DFT results

DFT (r2SCAN) gives a (0001) film of Fe (about 10 Å thick, with Co for the outermost Fe) a DOS near E_F (about ±0.2 eV) of 1.056 states/eV per atom, a DOS spin polarization near E_F of -75.20 % and a maximum spin magnetic moment on a single atom of 2.679 μB. WC gives a (1 1 1)-oriented surface of fcc Pd (13.4 Å thick film) a DOS near E_F (about ±0.2 eV) of 2.176 states/eV per atom.